Calculated properties

PBE+D3(BJ) predicts that a sheet of monoclinic MoSSe in Cm, #8 (1-layer-thick film) has a cleaving energy of 0.54 J/m^2.

PBEsol gives a neutral Si vacancy in Ge3Si3N8 in R-3m (28-atom cell, from the pure elements) a ΔE$_f$ of 9.76 eV.

r²SCAN gives the (11$\bar{2}$0) face of trigonal Li$_5$In$_4$ in P$\bar{3}$m1, #164 (7.1-Å-thick slab) a DOS near E$_F$ (about ±0.2 eV) of 0.352 states/eV per atom.

PBEsol predicts that rhombohedral LaYB$_6$C$_6$ in R3m, #160 has an atomic volume of 9.7 A^3/atom.

PBEsol gives BaSrTi2O6 in Imm2 an atomic volume of 12.3 A^3/atom.

Experimentally, MoSi2 (I4/mmm) has a work function of 4.5 eV (approximate mid-value of reported values). r²SCAN gives the (0001) face of C40 MoSi$_2$ (8.8-Å-thick slab) a work function φ of 4.08 eV.

PBE gives trigonal NbSiC$_2$ in P3m1, #156 a DOS near E$_F$ (about ±0.4 eV) of 0.225 states/eV per atom.

PBEsol+D3(BJ) gives monoclinic In$_6$Te$_2$Se$_3$S in Cm, #8 (remark: doubtful: it includes the strain energy of another functional's geometry) an E$_{mix}$ (ref. In$_6$Se$_5$S and In$_6$Te$_5$S, both Cm) of 8.448 meV/atom.